Q: What does DFT-r2SCAN give for B2 TiRh in Pm-3m?
A: The states at the Fermi level is 1.38 per eV per atom.

Task: estimate the DFT-r2SCAN result for La2Rh3InGe4 in No. 115.
Answer: states at the Fermi level 0.51 per eV per atom

Q: What does DFT-r2SCAN give for Y6Pt5Au in No. 65?
A: The states at the Fermi level is 0.54 per eV per atom.

Q: What does DFT-r2SCAN give for YPtGa6 in No. 123?
A: The states at the Fermi level is 0.26 per eV per atom.